| Crystal | Case | Functional | Remark | per-molecule reaction energy ΔEr (from the uncoated surface and gaseous reactant, ΔEr < 0 favorable) [eV] |
|---|---|---|---|---|
| bare Cu(111) | ordered monolayer of the thiol C12H26S (R-SH → RS* + ½ H2, R = dodecyl), 5.21 molecules per nm², 2 per cell | optB88-vdW on rev-vdW-DF2 geometries | not checked against measurements; without the metal adatoms that real thiolates bind | -2.44 |